Simulation summary

Compound  System  Method  Remark  Result
an isolated pair of neutral Cu and Cs atoms  lowest electronic state found, relative to the separate atoms  scalar-relativistic CCSD(T)  not checked against measurements  interatomic potential at 2.4 Å -0.893 eV
isolated neutral O–Kr atom pair  lowest-energy electronic solution found, vs. two non-interacting atoms  scalar-relativistic Hartree-Fock  not checked against measurements  interatomic potential at 2.8 Å 0.149 eV
isolated neutral F–Co atom pair  lowest-energy electronic solution found, vs. two non-interacting atoms  scalar-relativistic PBE0  not checked against measurements  interatomic potential at 0.9 Å 48.80 eV; interatomic potential at 1 Å 27.50 eV; interatomic potential at 1.1 Å 14.11 eV; interatomic potential at 1.2 Å 5.954 eV; interatomic potential at 1.3 Å 1.150 eV; interatomic potential at 1.4 Å -1.581 eV
isolated neutral Cu–Bi atom pair  lowest-energy electronic solution found, vs. two non-interacting atoms  scalar-relativistic ωB97M-V  not checked against measurements; lacks spin-orbit coupling, which matters here  interatomic potential at 1.1 Å 126.7 eV; interatomic potential at 1.2 Å 79.72 eV; interatomic potential at 1.3 Å 50.59 eV; interatomic potential at 1.4 Å 31.97 eV; interatomic potential at 1.5 Å 19.89 eV; interatomic potential at 1.6 Å 12.05 eV
isolated neutral Cl–Zn atom pair  lowest-energy electronic solution found, vs. two non-interacting atoms  scalar-relativistic CCSD(T)  not checked against measurements  interatomic potential at 1.1 Å 45.65 eV; interatomic potential at 1.2 Å 29.15 eV; interatomic potential at 1.3 Å 18.02 eV; interatomic potential at 1.4 Å 10.54 eV; interatomic potential at 1.5 Å 5.609 eV; interatomic potential at 1.6 Å 2.410 eV
an isolated pair of neutral C and Pd atoms  lowest electronic state found, relative to the separate atoms  scalar-relativistic Hartree-Fock  not checked against measurements  interatomic potential at 1 Å 31.33 eV; interatomic potential at 1.1 Å 17.55 eV; interatomic potential at 1.2 Å 9.629 eV; interatomic potential at 1.3 Å 5.038 eV; interatomic potential at 1.4 Å 2.405 eV; interatomic potential at 1.5 Å 0.914 eV
isolated neutral Mg–Hg atom pair  lowest-energy electronic solution found, vs. two non-interacting atoms  scalar-relativistic CCSD(T)  not checked against measurements  interatomic potential at 1.2 Å 55.22 eV; interatomic potential at 1.3 Å 37.19 eV; interatomic potential at 1.4 Å 25.45 eV; interatomic potential at 1.5 Å 17.67 eV; interatomic potential at 1.6 Å 12.41 eV; interatomic potential at 1.8 Å 6.270 eV
isolated neutral F–K atom pair  lowest-energy electronic solution found, vs. two non-interacting atoms  scalar-relativistic ωB97M-V  not checked against measurements  interatomic potential at 0.4 Å 813.7 eV; interatomic potential at 0.45 Å 615.5 eV; interatomic potential at 0.5 Å 465.8 eV; interatomic potential at 0.6 Å 258.4 eV; interatomic potential at 0.7 Å 144.8 eV; interatomic potential at 0.8 Å 83.80 eV
isolated neutral Cu–Nb atom pair  lowest-energy electronic solution found, vs. two non-interacting atoms  scalar-relativistic PBE0  not checked against measurements  interatomic potential at 1.3 Å 27.83 eV; interatomic potential at 1.4 Å 17.23 eV; interatomic potential at 1.5 Å 10.56 eV; interatomic potential at 1.6 Å 6.315 eV; interatomic potential at 1.8 Å 1.750 eV; interatomic potential at 2 Å -0.317 eV
an isolated pair of neutral B and Na atoms  lowest electronic state found, relative to the separate atoms  scalar-relativistic r²SCAN  not checked against measurements  interatomic potential at 0.05 Å 11363.5 eV; interatomic potential at 0.07 Å 7278.4 eV; interatomic potential at 0.1 Å 4359.4 eV; interatomic potential at 0.125 Å 3068.7 eV; interatomic potential at 0.15 Å 2256.6 eV; interatomic potential at 0.2 Å 1343.4 eV
isolated neutral N–Ne atom pair  lowest-energy electronic solution found, vs. two non-interacting atoms  scalar-relativistic ωB97M-V  not checked against measurements  interatomic potential at 0.7 Å 61.31 eV; interatomic potential at 0.8 Å 36.03 eV; interatomic potential at 0.9 Å 22.25 eV; interatomic potential at 1 Å 14.55 eV; interatomic potential at 1.1 Å 10.09 eV; interatomic potential at 1.2 Å 7.400 eV
isolated neutral Al–Pt atom pair  lowest-energy electronic solution found, vs. two non-interacting atoms  scalar-relativistic ωB97M-V  not checked against measurements  interatomic potential at 0.25 Å 9509.6 eV; interatomic potential at 0.3 Å 6081.8 eV; interatomic potential at 0.35 Å 4089.5 eV; interatomic potential at 0.4 Å 2853.0 eV; interatomic potential at 0.45 Å 2033.3 eV; interatomic potential at 0.5 Å 1472.4 eV
isolated neutral Kr–Hg atom pair  lowest-energy electronic solution found, vs. two non-interacting atoms  scalar-relativistic LDA  not checked against measurements  interatomic potential at 0.35 Å 9809.4 eV; interatomic potential at 0.4 Å 6770.9 eV; interatomic potential at 0.45 Å 4770.8 eV; interatomic potential at 0.5 Å 3393.2 eV; interatomic potential at 0.6 Å 1822.3 eV; interatomic potential at 0.7 Å 1061.1 eV
isolated neutral Ir–Hg atom pair  lowest-energy electronic solution found, vs. two non-interacting atoms  scalar-relativistic MP2  not checked against measurements; lacks spin-orbit coupling, which matters here  interatomic potential at 1.2 Å 144.2 eV; interatomic potential at 1.4 Å 61.10 eV; interatomic potential at 1.5 Å 39.54 eV; interatomic potential at 1.6 Å 25.29 eV; interatomic potential at 1.8 Å 9.880 eV; interatomic potential at 2.2 Å 0.757 eV
an isolated pair of neutral Pd and Ba atoms  lowest electronic state found, relative to the separate atoms  scalar-relativistic ωB97M-V  not checked against measurements  interatomic potential at 0.8 Å 699.2 eV; interatomic potential at 0.9 Å 440.4 eV; interatomic potential at 1 Å 273.6 eV; interatomic potential at 1.1 Å 169.8 eV; interatomic potential at 1.2 Å 105.9 eV; interatomic potential at 1.3 Å 66.34 eV
isolated neutral Fe–Hf atom pair  lowest-energy electronic solution found, vs. two non-interacting atoms  scalar-relativistic Hartree-Fock  not checked against measurements  interatomic potential at 0.7 Å 669.1 eV; interatomic potential at 0.8 Å 370.8 eV; interatomic potential at 0.9 Å 212.4 eV